Calculated properties

crystal  symmetry  case  theory  remark  result
Ag4Cu (100) surface  C2/m  slab thickness = 9.4 Å  DFT (r2SCAN)  -  average DOS within approximately ±0.2 eV of the Fermi level 0.267 states/eV per atom
Ba2Sr3CaO6  C2  -  hybrid DFT (HSE06)  -  D_calc 5.194 g/cc; mean NN distance 2.517 Å; cell parameter a 6.426 Å; b 11.13 Å; c-axis length 6.390 Å; conventional unit cell angle β 109.5 deg
Cu3SbSe4  P-43m  neutral Sb vacancy, 32-atom cell  DFT-PBEsol  -  average DOS within approximately ±0.4 eV of the Fermi level 0.588 states/eV per atom
AgSn2TeSe3  R-3m  -  DFT-PBEsol  -  average DOS within approximately ±0.4 eV of the Fermi level 0.401 states/eV per atom
Ta12Ag2Ir13  Fmm2  intermediate defect pair  DFT (r2SCAN)  doubtful: the cells may differ in a second way, such as a distortion that only some of them made, so their differences needn't come from the stated change  pair interaction energy E_int (negative values indicate attraction) -0.046 eV
Zr3TaC2N2 (11-20) surface  R-3m  slab thickness = 4.8 Å  r²SCAN+SOC  -  workfunction 3.26 eV
Sc6GeS5 (010) surface  C2/m  slab thickness = 16.5 Å  DFT-PBEsol  -  average DOS within approximately ±0.2 eV of the Fermi level 0.503 states/eV per atom
CoAuIn3  P3m1  -  DFT (r2SCAN)  -  average DOS within approximately ±0.2 eV of the Fermi level 0.306 states/eV per atom
YSc4AlN6  Pm  -  SCAN  -  theoretical largest energy gap near the Fermi level 0.593 eV; theoretical ε(lowest unoccupied) − ε(highest occupied) 0.593 eV
Ni3Cu4 (100) surface  C2/m  slab thickness = 16.1 Å  DFT-PBEsol  -  magnetization M 0.10 μB per atom
Pt7AlGe2  I4/mmm  (100) surface, 4.0 Å film  DFT (r2SCAN)  -  mean NN distance 2.506 Å; vertical distance between the film's topmost and bottommost nuclei 2.409 Å; minimum nearest-neighbour distance 2.469 Å
Heusler TiCu2Al  -  point defect Cr(Cu), 1 of 16 replaced  DFT-PBEsol  -  average DOS within approximately ±0.4 eV of the Fermi level 0.465 states/eV per atom
TiNbMnRu (110) surface  F-43m  slab thickness = 4.3 Å  r²SCAN+rVV10  doubtful  average DOS within approximately ±0.2 eV of the Fermi level 0.953 states/eV per atom; spin polarisation of the electronic states near the Fermi level -20.13 %; largest on-site spin moment 3.698 μB
Au6GeBi2  P-3  point defect Mg(Bi), 1 of 6 replaced  DFT-PBEsol  -  cell parameter a 5.793 Å; c-axis length 6.205 Å; mean distance between the dopant and its 18 nearest neighbours 3.452 Å; relative variation of the volume per atom -0.709 %
Al4Zr2C5  C2/m  point defect Li(Al) (site 2 of 2), 1 of 12 replaced  DFT (r2SCAN)  -  ΔE_sub 2.76 eV
MnPdNiGa  I-4m2  -  OFR2  -  average DOS within approximately ±0.4 eV of the Fermi level 0.452 states/eV per atom; spin polarisation of the electronic states near the Fermi level -10.07 %; largest on-site spin moment 3.676 μB
MgCd2S2Te  P3m1  neutral O interstitial, 24-atom cell, from the pure elements  DFT-PBEsol  -  defect formation enthalpy ΔH_f -0.88 eV
Tl2Po  P3  Sb substituting for Po (site 1 of 3), 11.1% Sb  SOGGA11-X  doubtful  theoretical largest energy gap near the Fermi level 1.357 eV; theoretical ε(lowest unoccupied) − ε(highest occupied) 1.357 eV; total spin moment per cell 1 μB; largest on-site spin moment 0.353 μB
TiIr2  Cmmm  -  PET-MAD-S 1.6 (machine-learned potential)  -  shear modulus (VRH average) 147.1 GPa; Hill-averaged Young's modulus 368.6 GPa; Poisson's ratio from the Hill-averaged bulk and shear moduli 0.253; longitudinal wave velocity of the polycrystalline aggregate 5.198 km s⁻¹; transverse elastic wave velocity in the polycrystal 2.990 km s⁻¹; Debye temperature from elastic constants 405.0 K
TlIn3Sc4O8  Pm  -  SevenNet-l3i5+D3(BJ) (machine-learned potential)  -  bulk modulus K 43 GPa
B11 TiAg  -  point defect W(Ti), 1 of 16 replaced  SCAN  -  average DOS within approximately ±0.4 eV of the Fermi level 0.632 states/eV per atom
PtSeTe  C2/m  -  N12  -  average DOS within approximately ±0.4 eV of the Fermi level 0.365 states/eV per atom
Cs2Hg3Ge2S8 (110) surface  P-1  slab thickness = 8.0 Å  HSEsol  -  ionisation energy 6.30 eV
Rb3PtH5  P4/mbm  point defect Rb(i)^×, supercell size: 36 atoms, reference: pure elements  vdW-DF-cx  doubtful: it includes the strain energy of another functional's geometry  defect formation enthalpy ΔH_f 1.46 eV